DFT results

With RPBE, we obtain for LiLaZn4Ge4 (space group P4mm) (+3% uniaxial strain along [110], other dimensions held) a calculated E$_g$ of 0.0 eV.
Calculations on cubic CoMgCr$_4$O$_8$ (space group F$\bar{4}$3m) with AM05 (remark: not the ground state) yield a calculated E$_g$ of 0.0 eV.
Calculations on trigonal CdGe$_2$SiTe$_5$ (space group P3m1) ((0001) in-plane biaxial strain of -1.6%) with DFT (LDA) yield a calculated E$_g$ of 0.0 eV.
With DFT-PBE, we obtain for monoclinic Ru$_6$PdNiSi$_4$ (space group Pm) ((001) in-plane biaxial strain of -2.25%) a calculated E$_g$ of 0.0 eV.
Calculations on a sheet of SnZrS2Te2 (+1.5% biaxial strain in its plane) with DFT (r2SCAN) yield a calculated E$_g$ of 0.0 eV.
With DFT-PBE, we obtain for trigonal AgInPCl (space group P3m1) ((10$\bar{1}$0) biaxial strain, ε$_∥$ = +4.5%, ε$_⊥$ = 0) a calculated E$_g$ of 0.6 eV.
Calculations on WMoS3Te (space group P3m1) with PBE0@PBE yield a calculated E$_g$ of 1.6 eV.
Calculations on Rb2PbO3 (space group Cmcm) with DFT-PBE yield a calculated E$_g$ of 1.0 eV.
Calculations on monoclinic TaW$_5$N$_6$ (space group Pm) with SCAN yield a calculated E$_g$ of 0.0 eV.
With hybrid DFT (HSE06), we obtain for cubic BaSrHfTiO$_6$ (space group F$\bar{4}$3m) a calculated E$_g$ of 3.8 eV.
With hybrid DFT (HSE06), we obtain for NaCuHfN2 (space group P-4m2) a calculated E$_g$ of 1.6 eV.
Calculations on rhombohedral In$_4$GaSb$_5$ (space group R3m) (under an applied pressure of 6 GPa) with DFT (LDA) yield a calculated E$_g$ of 0.0 eV. In experiments on Ga0.2In0.8Sb (alloy, F-43m) at ambient pressure, the band gap is 0.23 eV (polycrystal, 300 K, electrical and optical).
Calculations on γ-HMnO$_2$ (space group P2$_1$/c) with DFT (r2SCAN) (remark: doubtful: the k-points may have missed a band edge, or a crossing of bands) yield a calculated E$_g$ of 1.2 eV.
Calculations on hexagonal Sc$_3$AlN$_4$ (space group P$\bar{6}$m2) with GW (G0W0@PBEsol) yield a calculated E$_g$ of 2.3 eV.
Calculations on tetragonal K$_3$NbO$_8$ (space group I$\bar{4}$2m) ((100) in-plane biaxial strain of +1.2%) with PBE0@PBE yield a calculated E$_g$ of 5.9 eV.
Calculations on Sn3SSeTe (space group No. 5) (C2 order with 71% unlike pairs) with mBJ yield a calculated E$_g$ of 0.2 eV.